Relaxed structures from a DFT study of Si on Sb's site at the Ga core of the 30° Shockley partial in GaSb (F-43m)

They can include metastable forms and reference structures, such as a clean host or a free molecule. Learned potentials proposed many of the starting structures, and made any amorphous part.

The defect in the perfect supercell (Ga288Sb287Si, charge -1), relaxed in r2SCAN:
576
Lattice="22.5373 -21.2484 0 22.5373 21.2484 0 0 0 17.3492" pbc="T T T"
Sb 22.535 -18.592 -0.001
Ga 25.04 -17.705 -0.001
Sb 17.529 -15.051 0
Sb 25.044 -15.049 0
Ga 20.033 -14.164 0
Sb 12.521 -11.51 0
Sb 20.035 -11.508 0.001
Sb 27.556 -11.506 -0.001
Ga 15.025 -10.623 0
Ga 22.541 -10.624 0
Sb 15.026 -7.966 0
Sb 22.544 -7.968 0.001
Ga 10.015 -7.081 0
Ga 17.531 -7.08 0
Ga 25.052 -7.087 -0.002
Sb 10.016 -4.425 0
Sb 17.531 -4.424 0
Sb 25.05 -4.429 -0.001
Ga 5.005 -3.54 0
Ga 12.52 -3.538 0
Ga 20.037 -3.54 0
Sb 5.007 -0.884 0
Sb 12.521 -0.882 0
Sb 20.035 -0.884 0
Sb 27.551 -0.892 -0.002
Sb 35.057 -0.897 -0.002
Sb 42.566 -0.887 -0.001
Ga 7.511 0.005 -0.001
Ga 15.025 0.006 0
Ga 22.541 -0.001 -0.001
Ga 45.069 0 -0.001
Sb 30.053 2.649 0
Sb 7.513 2.661 -0.001
Sb 15.024 2.662 -0.001
Sb 22.539 2.655 -0.001
Sb 37.561 2.652 0
Ga 17.528 3.548 -0.001
Ga 25.044 3.539 -0.001
Ga 32.556 3.537 0
Ga 40.063 3.541 -0.001
Ga 10.016 3.552 -0.001
Sb 25.042 6.196 -0.001
Sb 32.555 6.195 0
Ga 20.03 7.086 -0.001
Ga 27.546 7.08 0
Ga 35.058 7.082 0
Sb 27.545 9.737 0
Ga 15.006 10.637 0.003
Ga 22.532 10.624 -0.001
Ga 30.049 10.623 0
Sb 22.532 13.28 -0.001
Sb 30.048 13.28 0
Ga 25.036 14.165 0
Sb 25.039 16.822 0
Ga 20.022 17.704 -0.002
Sb 33.792 -7.96 2.119
Ga 28.83 -7.093 2.145
Ga 31.321 -3.57 2.143
Ga 21.283 -17.707 2.168
Sb 21.286 -15.05 2.168
Sb 28.801 -15.047 2.167
Ga 16.276 -14.165 2.169
Ga 23.791 -14.164 2.168
Sb 16.277 -11.509 2.169
Sb 23.794 -11.508 2.169
Sb 31.311 -11.5 2.158
Ga 11.268 -10.624 2.169
Ga 18.782 -10.622 2.169
Ga 26.301 -10.624 2.165
Sb 11.268 -7.967 2.169
Sb 18.784 -7.966 2.169
Sb 26.315 -7.968 2.162
Ga 13.773 -7.08 2.169
Ga 21.291 -7.083 2.169
Ga 36.302 -7.101 2.155
Sb 6.259 -4.426 2.168
Sb 13.773 -4.424 2.169
Sb 21.29 -4.427 2.168
Sb 28.808 -4.435 2.164
Sb 36.303 -4.439 2.158
Ga 8.763 -3.538 2.168
Ga 16.278 -3.538 2.169
Ga 23.797 -3.545 2.167
Ga 38.803 -3.549 2.164
Sb 1.249 -0.886 2.168
Sb 8.764 -0.882 2.168
Sb 16.278 -0.882 2.169
Sb 23.794 -0.888 2.168
Sb 31.309 -0.907 2.161
Sb 38.811 -0.891 2.167
Ga 3.753 0.002 2.168
Ga 11.268 0.006 2.168
Ga 18.783 0.003 2.168
Ga 26.3 -0.005 2.167
Ga 33.808 -0.009 2.165
Ga 41.312 -0.003 2.168
Sb 33.806 2.65 2.168
Sb 3.756 2.658 2.168
Sb 11.268 2.662 2.167
Sb 18.781 2.658 2.167
Sb 26.297 2.652 2.168
Sb 41.317 2.655 2.168
Ga 6.26 3.547 2.168
Ga 21.287 3.542 2.168
Ga 28.802 3.537 2.168
Ga 36.309 3.538 2.168
Ga 13.77 3.557 2.165
Sb 13.766 6.214 2.159
Sb 21.285 6.198 2.167
Sb 28.799 6.194 2.169
Sb 36.31 6.196 2.169
Ga 8.768 7.096 2.165
Ga 16.273 7.09 2.167
Ga 23.789 7.082 2.168
Ga 31.303 7.081 2.169
Sb 16.271 9.743 2.163
Sb 23.787 9.738 2.167
Sb 31.301 9.738 2.169
Ga 11.284 10.637 2.156
Ga 18.774 10.627 2.167
Ga 26.291 10.623 2.168
Sb 18.763 13.282 2.158
Sb 26.291 13.28 2.168
Ga 21.27 14.164 2.164
Ga 28.795 14.166 2.168
Sb 21.28 16.821 2.167
Ga 23.784 17.706 2.168
Sb 22.536 -18.592 4.337
Ga 25.04 -17.706 4.337
Sb 17.53 -15.051 4.337
Sb 25.043 -15.05 4.337
Ga 20.034 -14.164 4.337
Ga 27.548 -14.163 4.336
Sb 12.521 -11.51 4.338
Sb 20.035 -11.508 4.338
Sb 27.552 -11.508 4.336
Ga 15.025 -10.623 4.337
Ga 22.541 -10.624 4.337
Ga 30.06 -10.625 4.33
Sb 15.026 -7.966 4.338
Sb 22.548 -7.968 4.336
Sb 30.058 -7.969 4.332
Ga 10.015 -7.08 4.337
Ga 17.532 -7.081 4.338
Ga 25.058 -7.087 4.331
Ga 32.568 -7.094 4.312
Sb 10.016 -4.424 4.338
Sb 17.531 -4.424 4.338
Sb 25.049 -4.43 4.336
Sb 32.557 -4.436 4.331
Sb 40.061 -4.429 4.334
Ga 35.061 -3.552 4.329
Ga 5.004 -3.54 4.337
Ga 12.521 -3.537 4.337
Ga 20.038 -3.541 4.337
Ga 27.557 -3.55 4.332
Sb 5.006 -0.884 4.337
Sb 12.521 -0.881 4.337
Sb 20.036 -0.884 4.337
Sb 27.552 -0.892 4.335
Sb 35.058 -0.893 4.336
Sb 42.567 -0.887 4.337
Ga 7.51 0.004 4.337
Ga 15.025 0.008 4.336
Ga 22.542 -0.002 4.337
Ga 30.06 -0.014 4.33
Ga 37.56 -0.004 4.336
Sb 30.054 2.645 4.335
Sb 7.512 2.659 4.337
Sb 15.022 2.665 4.334
Sb 22.54 2.655 4.337
Sb 37.562 2.654 4.337
Ga 10.016 3.549 4.337
Ga 17.529 3.545 4.336
Ga 25.045 3.538 4.337
Ga 32.556 3.537 4.337
Ga 40.065 3.541 4.337
Sb 10.016 6.203 4.335
Sb 17.527 6.2 4.335
Sb 25.042 6.195 4.337
Sb 32.554 6.195 4.338
Ga 12.521 7.091 4.336
Ga 20.031 7.085 4.336
Ga 27.547 7.08 4.338
Ga 35.058 7.082 4.337
Sb 12.518 9.744 4.333
Sb 20.03 9.74 4.335
Sb 27.545 9.737 4.338
Ga 15.023 10.625 4.336
Ga 22.534 10.624 4.336
Ga 30.048 10.624 4.337
Sb 15.019 13.28 4.332
Sb 22.529 13.28 4.333
Sb 30.048 13.281 4.338
Ga 17.521 14.162 4.335
Ga 25.034 14.165 4.336
Sb 25.038 16.821 4.337
Ga 20.026 17.704 4.336
Ga 22.533 21.248 4.337
Ga 21.283 -17.707 6.506
Sb 21.286 -15.05 6.506
Sb 28.799 -15.048 6.506
Ga 16.277 -14.165 6.506
Ga 23.791 -14.164 6.506
Sb 16.278 -11.509 6.506
Sb 23.794 -11.508 6.506
Sb 31.304 -11.506 6.506
Ga 11.268 -10.624 6.506
Ga 18.782 -10.623 6.506
Ga 26.301 -10.625 6.506
Sb 11.268 -7.967 6.506
Sb 18.787 -7.966 6.506
Sb 26.302 -7.969 6.506
Sb 33.803 -7.967 6.506
Ga 13.772 -7.08 6.506
Ga 21.296 -7.084 6.506
Ga 28.811 -7.089 6.506
Ga 36.308 -7.089 6.505
Sb 6.258 -4.425 6.506
Sb 13.773 -4.424 6.506
Sb 21.29 -4.427 6.506
Sb 28.804 -4.432 6.505
Sb 36.307 -4.431 6.505
Ga 31.312 -3.553 6.505
Ga 8.762 -3.538 6.506
Ga 16.278 -3.536 6.506
Ga 23.797 -3.546 6.506
Ga 38.81 -3.547 6.506
Sb 1.249 -0.886 6.506
Sb 8.763 -0.882 6.506
Sb 16.276 -0.879 6.506
Sb 23.795 -0.889 6.506
Sb 31.305 -0.894 6.505
Sb 38.812 -0.889 6.506
Ga 3.753 0.001 6.506
Ga 11.268 0.006 6.506
Ga 18.783 0.002 6.506
Ga 26.301 -0.006 6.505
Ga 33.809 -0.007 6.506
Ga 41.314 -0.002 6.506
Sb 3.755 2.657 6.506
Sb 11.268 2.661 6.506
Sb 18.781 2.658 6.505
Sb 26.298 2.651 6.505
Sb 33.807 2.651 6.506
Sb 41.317 2.655 6.506
Ga 6.26 3.545 6.506
Ga 13.772 3.547 6.506
Ga 21.287 3.542 6.505
Ga 28.804 3.533 6.506
Ga 36.309 3.539 6.506
Sb 13.771 6.202 6.506
Sb 21.284 6.198 6.505
Sb 28.8 6.191 6.506
Sb 36.31 6.196 6.506
Ga 8.767 7.088 6.506
Ga 16.276 7.085 6.505
Ga 23.789 7.082 6.505
Ga 31.302 7.081 6.506
Sb 16.275 9.74 6.505
Sb 23.787 9.738 6.505
Sb 31.301 9.738 6.506
Ga 11.273 10.627 6.505
Ga 18.778 10.624 6.505
Ga 26.291 10.624 6.506
Sb 18.776 13.28 6.505
Sb 26.288 13.28 6.506
Ga 21.279 14.164 6.506
Ga 28.792 14.167 6.506
Sb 21.28 16.82 6.506
Ga 23.784 17.706 6.506
Sb 22.536 -18.592 8.675
Ga 25.04 -17.706 8.675
Sb 17.53 -15.051 8.675
Sb 25.043 -15.05 8.675
Ga 20.034 -14.164 8.675
Ga 27.548 -14.163 8.676
Sb 12.521 -11.51 8.674
Sb 20.036 -11.508 8.675
Sb 27.552 -11.508 8.676
Ga 15.025 -10.623 8.675
Ga 22.542 -10.623 8.675
Ga 30.059 -10.625 8.682
Sb 15.026 -7.967 8.674
Sb 22.548 -7.968 8.677
Sb 30.059 -7.969 8.679
Ga 10.015 -7.081 8.675
Ga 17.531 -7.081 8.674
Ga 25.058 -7.087 8.681
Ga 32.569 -7.094 8.699
Sb 10.016 -4.425 8.674
Sb 17.531 -4.424 8.674
Sb 25.049 -4.43 8.676
Sb 32.556 -4.436 8.679
Sb 40.061 -4.429 8.677
Ga 35.061 -3.552 8.681
Ga 5.004 -3.54 8.675
Ga 12.521 -3.537 8.675
Ga 20.037 -3.541 8.675
Ga 27.557 -3.55 8.679
Sb 5.006 -0.884 8.675
Sb 12.521 -0.881 8.675
Sb 20.036 -0.885 8.674
Sb 27.552 -0.892 8.675
Sb 35.058 -0.893 8.676
Sb 42.567 -0.887 8.675
Ga 7.51 0.004 8.675
Ga 15.024 0.008 8.676
Ga 22.542 -0.002 8.674
Ga 30.059 -0.014 8.681
Ga 37.56 -0.004 8.676
Sb 30.054 2.645 8.676
Sb 7.512 2.659 8.675
Sb 15.022 2.664 8.678
Sb 22.539 2.655 8.674
Sb 37.562 2.653 8.675
Ga 10.016 3.548 8.676
Ga 17.529 3.545 8.675
Ga 25.045 3.538 8.674
Ga 32.556 3.537 8.675
Ga 40.065 3.541 8.675
Sb 10.016 6.203 8.677
Sb 17.527 6.2 8.675
Sb 25.042 6.195 8.674
Sb 32.554 6.194 8.674
Ga 12.521 7.091 8.676
Ga 20.031 7.084 8.674
Ga 27.547 7.08 8.674
Ga 35.058 7.081 8.675
Sb 12.518 9.744 8.678
Sb 20.03 9.74 8.675
Sb 27.544 9.737 8.674
Ga 15.023 10.625 8.675
Ga 22.534 10.624 8.675
Ga 30.048 10.624 8.675
Sb 15.018 13.28 8.678
Sb 22.529 13.28 8.678
Sb 30.047 13.281 8.674
Ga 17.521 14.162 8.676
Ga 25.034 14.165 8.676
Sb 25.038 16.821 8.675
Ga 20.026 17.704 8.676
Ga 22.533 21.248 8.675
Ga 21.283 -17.707 10.844
Sb 21.286 -15.05 10.844
Sb 28.801 -15.047 10.845
Ga 16.276 -14.166 10.843
Ga 23.791 -14.163 10.844
Sb 16.277 -11.509 10.843
Sb 23.794 -11.508 10.844
Ga 11.268 -10.624 10.843
Ga 18.782 -10.623 10.843
Ga 26.301 -10.624 10.847
Sb 11.268 -7.968 10.843
Sb 18.784 -7.966 10.843
Ga 13.773 -7.081 10.843
Ga 21.29 -7.083 10.844
Sb 6.259 -4.426 10.843
Sb 13.773 -4.425 10.843
Sb 21.29 -4.427 10.844
Sb 28.809 -4.435 10.847
Ga 8.763 -3.538 10.843
Ga 16.278 -3.538 10.843
Ga 23.797 -3.545 10.844
Ga 38.803 -3.55 10.847
Sb 1.249 -0.885 10.844
Sb 8.764 -0.882 10.844
Sb 16.278 -0.882 10.844
Sb 23.794 -0.888 10.843
Sb 31.309 -0.907 10.85
Sb 38.81 -0.891 10.845
Ga 3.753 0.002 10.844
Ga 11.268 0.006 10.844
Ga 18.783 0.002 10.843
Ga 26.3 -0.005 10.844
Ga 33.807 -0.009 10.847
Ga 41.312 -0.003 10.844
Sb 33.806 2.649 10.844
Sb 3.756 2.658 10.844
Sb 11.268 2.662 10.845
Sb 18.781 2.658 10.844
Sb 26.297 2.652 10.843
Sb 41.316 2.655 10.844
Ga 6.26 3.547 10.845
Ga 21.287 3.542 10.842
Ga 28.802 3.536 10.843
Ga 36.309 3.537 10.844
Ga 13.77 3.557 10.847
Sb 21.285 6.198 10.843
Sb 28.799 6.194 10.843
Sb 36.31 6.195 10.843
Ga 8.768 7.095 10.847
Ga 16.273 7.09 10.843
Ga 23.789 7.082 10.843
Ga 31.302 7.081 10.843
Sb 16.271 9.743 10.847
Sb 23.787 9.738 10.844
Sb 31.301 9.738 10.843
Ga 18.774 10.626 10.843
Ga 26.291 10.623 10.843
Sb 26.291 13.28 10.844
Ga 21.269 14.164 10.847
Ga 28.795 14.166 10.843
Sb 21.28 16.82 10.845
Ga 23.783 17.706 10.844
Sb 31.31 -11.5 10.853
Sb 26.315 -7.968 10.851
Sb 33.793 -7.96 10.893
Ga 28.831 -7.093 10.867
Ga 36.302 -7.101 10.855
Sb 36.303 -4.439 10.852
Ga 31.322 -3.571 10.867
Sb 13.766 6.214 10.853
Ga 11.283 10.637 10.855
Sb 18.763 13.281 10.853
Sb 22.535 -18.592 13.012
Ga 25.04 -17.704 13.013
Sb 17.529 -15.051 13.012
Sb 25.044 -15.049 13.013
Ga 20.033 -14.164 13.012
Ga 27.549 -14.159 13.014
Sb 12.521 -11.51 13.012
Sb 20.035 -11.508 13.012
Sb 27.555 -11.506 13.014
Ga 15.025 -10.623 13.012
Ga 22.541 -10.624 13.012
Ga 30.06 -10.612 13.029
Sb 15.026 -7.967 13.012
Sb 22.544 -7.968 13.012
Sb 30.108 -7.961 13.027
Ga 10.015 -7.082 13.012
Ga 17.531 -7.08 13.012
Ga 25.052 -7.087 13.014
Sb 32.566 -4.487 13.027
Sb 10.016 -4.425 13.012
Sb 17.531 -4.424 13.012
Sb 25.049 -4.43 13.013
Sb 40.057 -4.432 13.016
Ga 27.558 -3.551 13.017
Ga 35.05 -3.556 13.028
Ga 5.005 -3.54 13.012
Ga 12.52 -3.538 13.012
Ga 20.036 -3.54 13.012
Sb 5.007 -0.883 13.012
Sb 12.521 -0.882 13.012
Sb 20.035 -0.884 13.012
Sb 27.551 -0.893 13.012
Sb 35.057 -0.897 13.013
Sb 42.566 -0.888 13.013
Ga 7.511 0.005 13.012
Ga 15.025 0.006 13.012
Ga 22.541 -0.001 13.012
Ga 30.057 -0.009 13.013
Ga 37.557 -0.006 13.014
Ga 45.069 0 13.013
Sb 30.052 2.649 13.011
Sb 7.513 2.661 13.013
Sb 15.023 2.662 13.013
Sb 22.539 2.655 13.012
Sb 37.561 2.651 13.013
Ga 17.528 3.547 13.012
Ga 25.044 3.539 13.011
Ga 32.555 3.537 13.012
Ga 40.063 3.541 13.012
Ga 10.016 3.552 13.013
Sb 10.018 6.207 13.015
Sb 17.526 6.202 13.013
Sb 25.041 6.196 13.012
Sb 32.554 6.194 13.011
Ga 12.515 7.12 13.022
Ga 20.03 7.085 13.011
Ga 27.546 7.08 13.012
Ga 35.058 7.082 13.012
Sb 20.028 9.741 13.012
Sb 27.545 9.737 13.012
Sb 12.498 9.774 13.05
Ga 15.006 10.636 13.007
Ga 22.532 10.624 13.012
Ga 30.048 10.623 13.012
Sb 14.983 13.288 13.049
Sb 22.532 13.281 13.012
Sb 30.048 13.28 13.012
Ga 17.491 14.159 13.021
Ga 25.036 14.165 13.012
Sb 25.039 16.822 13.012
Ga 20.022 17.703 13.013
Ga 32.667 -7.164 13.199
Ga 21.279 -17.709 15.181
Sb 21.284 -15.052 15.18
Sb 28.81 -15.036 15.181
Ga 16.277 -14.165 15.18
Ga 23.789 -14.165 15.181
Sb 16.278 -11.508 15.18
Sb 23.793 -11.509 15.181
Sb 31.349 -11.476 15.18
Ga 11.268 -10.625 15.18
Ga 18.782 -10.622 15.181
Ga 26.299 -10.624 15.181
Ga 33.807 -10.397 15.181
Sb 11.268 -7.968 15.18
Sb 18.784 -7.966 15.181
Sb 26.306 -7.969 15.181
Si 33.81 -7.973 15.181
Ga 36.095 -7.163 15.18
Ga 13.773 -7.081 15.181
Ga 21.291 -7.083 15.181
Ga 28.819 -7.101 15.18
Sb 36.291 -4.485 15.18
Sb 6.259 -4.426 15.18
Sb 13.773 -4.425 15.181
Sb 21.289 -4.426 15.181
Sb 28.814 -4.439 15.18
Ga 31.326 -3.558 15.18
Ga 38.781 -3.566 15.18
Ga 8.763 -3.539 15.181
Ga 16.278 -3.538 15.181
Ga 23.796 -3.545 15.18
Sb 1.251 -0.884 15.18
Sb 8.764 -0.883 15.18
Sb 16.277 -0.882 15.181
Sb 23.794 -0.888 15.18
Sb 31.306 -0.899 15.18
Sb 38.803 -0.903 15.181
Ga 3.755 0.006 15.181
Ga 11.268 0.005 15.181
Ga 18.783 0.003 15.181
Ga 26.3 -0.004 15.18
Ga 33.807 -0.007 15.181
Ga 41.305 -0.009 15.181
Sb 41.313 2.65 15.18
Sb 3.76 2.662 15.181
Sb 11.268 2.66 15.181
Sb 18.781 2.659 15.18
Sb 26.296 2.653 15.18
Sb 33.807 2.651 15.181
Ga 21.286 3.543 15.18
Ga 28.802 3.536 15.18
Ga 36.309 3.539 15.181
Ga 6.264 3.556 15.181
Ga 13.771 3.553 15.18
Sb 13.769 6.208 15.18
Sb 21.284 6.199 15.18
Sb 28.799 6.193 15.18
Sb 36.311 6.196 15.18
Ga 8.777 7.118 15.181
Ga 16.272 7.096 15.18
Ga 23.788 7.082 15.18
Ga 31.302 7.08 15.18
Sb 16.264 9.749 15.18
Sb 23.787 9.739 15.18
Sb 31.302 9.737 15.18
Ga 18.768 10.626 15.179
Ga 26.291 10.623 15.18
Sb 18.77 13.282 15.18
Sb 26.29 13.28 15.181
Ga 21.274 14.165 15.18
Ga 28.795 14.166 15.18
Sb 21.281 16.822 15.18
Ga 23.785 17.708 15.18
Ga 32.667 -7.165 17.162
Ga 27.549 -14.159 17.347
Ga 30.06 -10.612 17.332
Sb 30.108 -7.96 17.334
Sb 32.565 -4.487 17.334
Sb 40.057 -4.431 17.345
Ga 27.558 -3.55 17.343
Ga 35.048 -3.556 17.332
Ga 30.057 -0.009 17.346
Ga 37.557 -0.006 17.347
Sb 10.018 6.206 17.346
Sb 17.526 6.203 17.347
Ga 12.514 7.119 17.339
Sb 20.028 9.741 17.347
Sb 12.499 9.773 17.311
Sb 14.984 13.289 17.31
Ga 17.492 14.16 17.338
